Q: What does HISS give for rhombohedral LiLuS2 (#166)?
A: The volume per atom is 19.4 Å3/atom.

Q: What does GGA-PBEsol give for Al2Ga2STe5 (P1)?
A: The volume per atom is 29.3 Å3/atom.